Computed values

Ag1 Au1 Cs6 O2 [P-6m2] | PBEsol (remark: doubtful) | m_h* (harmonic average over directions) 1.374 m0
Nb1 P1 Si1 [P4/nmm] | PBEsol+SOC | electronic DOS in a window of about ±0.2 eV centered on the Fermi energy 0.233 states/eV per atom
Cu2SnSiO6 [Pmm2], +2.25% shear strain between [100] and [010] | HSE06 (remark: not the ground state) | computed energy gap 2.76 eV
Ba2SrCaO4 [P2/m], +1.8% shear strain between [100] and [010] | PBEsol | low-frequency dielectric constant 56.0
Au1 Cl6 Cs1 [R-3] | r2SCAN | crystallographic density D_x 3.839 g/cm³ | average nearest-neighbour interatomic distance 2.500 angstrom | lattice parameter a 9.587 angstrom | c 8.844 angstrom | mean distance between the Cl site and its first-shell neighbors 2.342 angstrom
La3GeTe2 [P-3m1] | PBEsol | formation energy from the elements -1.38 eV atom⁻¹
Al5 As2 Bi1 P2 [R3m], -1% biaxial strain in the (0001) plane | PET-OMAD-S (machine-learned potential) (remark: without LO-TO splitting) | highest Γ-point phonon frequency 437 cm-1
zinc-blende cadmium(II) telluride, +1.5% shear strain between [001] and [110] | MN15 | computed energy gap 2.37 eV; vs measured: unstrained CdTe (zincblende, F-43m): band gap = 1.56 eV (300 K)